Calculated properties

HSE06 gives a Ge substitutional on P in Na₃MgHP₂O₈ in P1̄, #2 (1-in-6 replacement) a substitutional energy of 5.88 eV.
PBEsol gives a Li substitutional on Pd (next to 4 La and 8 Pd) in LaPd₆Bi in P4/mmm, #123 (1-in-24 replacement) a substitutional energy of 0.58 eV.
r2SCAN+SOC predicts that a Bi substitutional on Ge (next to 4 Si) in SnSiGe₂ in P4̄m2, #115 (1-in-16 replacement) has a substitutional energy of 1.31 eV.
vdW-DF2 predicts that a Sn substitutional on In in LaZnIn in P6₃mc, #186 (1-in-8 replacement) (remark: doubtful: it includes the strain energy of another functional's geometry) has a substitutional energy of -0.21 eV.